Crystal; System; Theory; Lowest Wiberg bond order from Zn to the ligand's O; Highest Wiberg bond order from Zn to the ligand's O; Lowest Zn–OH2 Wiberg bond index; Largest Zn–water Wiberg bond order
aqueous [Zn(NO2)(H2O)4]⁺; "distorted octahedral, singlet, ligand bound by 2 O; ligand, in any protonation state: nitrite"; ωB97M-V/SMD//B3LYP-D4 with no outer waters; 0.12; 0.14; 0.10; 0.11
aqueous [Zn(H3SiO4)2(H2O)3]; "trigonal bipyramidal, singlet, ligand bound by 2 O, protonated at O ×6; ligand, in any protonation state: silicate"; ωB97M-V/SMD//B3LYP-D4 with no outer waters; 0.16; 0.17; 0.10; 0.12